Computed values

DFT-HSE06 predicts that NaZrAsO5 (space group C2/c, no. 15) has a B_0 of 67 GPa.
DFT-HSE06 gives BaLa2Se3 (space group P-3m1, no. 164) a B_0 of 59 GPa.
DFT-PBEsol predicts that Ta2Zr2MoP5 (space group P-6m2, no. 187) has a B_0 of 181 GPa.
PET-OMat-S (machine-learned potential) gives Cd4Zn2Se5Te (space group Cm, no. 8) a B_0 of 45 GPa.
PET-OMAD-S (machine-learned potential) predicts that Mg2Hg2Se3S (space group Pm, no. 6) has a B_0 of 49 GPa.
optB86b-vdW predicts that Pt6MgAl (space group Fm-3m, no. 225) has a B_0 of 221 GPa.
MACE-MPA-0 (machine-learned potential) predicts that AgInSe2 (space group P3m1, no. 156) has a B_0 of 41 GPa. Experiment gives AgInSe2 (chalcopyrite, I-42d) a bulk modulus of 42 GPa.
PET-OMat-S+D3(BJ) (machine-learned potential) gives Bi4Se4I3Br (space group Cm) a B_0 of 18 GPa.
DFT (LDA) gives NbNiSn (space group F-43m, no. 216) a B_0 of 169 GPa.
DFT (LDA) predicts that Al4PAsSb2 (space group P-4m2) has a B_0 of 67 GPa.
DFT-PBEsol predicts that Zn2Sb2O7 (space group C2/c, no. 15) has a B_0 of 59 GPa.
DFT-PBEsol predicts that Ti3Mo2Co (space group P4/mmm, no. 123) has a B_0 of 186 GPa.
DFT-PBEsol gives Ni5AuAg2 (space group Fmm2) a B_0 of 181 GPa.
DFT-HSE06 gives B2NP (space group Pmn2_1, no. 31) a B_0 of 237 GPa.
PET-MAD-S 1.6+D3(BJ) (machine-learned potential) predicts that Fr2TlScCl6 (space group Fm-3m, no. 225) has a B_0 of 22 GPa.
DFT-PBEsol gives Mg3HfZrTiN6 (space group C2, no. 5) a B_0 of 196 GPa.
DFT-PBEsol gives CoTe (space group P6_3/mmc, no. 194) a B_0 of 135 GPa.
PET-OMAD-S+D3(BJ) (machine-learned potential) gives PbSi7C8 (space group P-4m2, no. 115) a B_0 of 201 GPa.
MACE-MPA-0 (machine-learned potential) gives LaAuSi (space group I-4m2, no. 119) a B_0 of 81 GPa.
PET-MAD-S 1.6 (machine-learned potential) predicts that SrLi2Al3 (space group P6/mmm, no. 191) has a B_0 of 40 GPa.
DFT-PBEsol predicts that Ta2NbGe2 (space group P4/mbm, no. 127) has a B_0 of 200 GPa.
MACE-MPA-0+D3(BJ) (machine-learned potential) predicts that HfTi3N4Br4 (space group Pm) has a B_0 of 54 GPa.
DFT-r2SCAN predicts that W3Ga (space group Pm-3n) has a B_0 of 275 GPa.
DFT-PBEsol predicts that Mg2ZrLi (space group P4/mmm) has a B_0 of 38 GPa.
MACE-MPA-0 (machine-learned potential) predicts that BaPtAl3 (space group I4mm, no. 107) has a B_0 of 66 GPa.
DFT-PBEsol gives InGa3Sb4 (space group P-43m, no. 215) a B_0 of 49 GPa.
DFT-PBEsol predicts that AgAl (space group Pmma, no. 51) has a B_0 of 104 GPa.
SevenNet-0 (machine-learned potential) gives SrAu2Cd (space group R-3m, no. 166) a B_0 of 53 GPa.
DFT-PBEsol gives CsK2Ag3C6 (space group C2/m) (remark: doubtful: it relaxed to a cell whose proportions differ from the given one's by over 8%) a B_0 of 29 GPa.
DFT-r2SCAN gives AgZnVS2O2 (space group C2, no. 5) a B_0 of 29 GPa.
PET-OMat-S (machine-learned potential) gives KTlS (space group P3m1, no. 156) a B_0 of 12 GPa.
MACE-MPA-0 (machine-learned potential) gives YTi2Al4 (space group I4/mmm, no. 139) a B_0 of 88 GPa.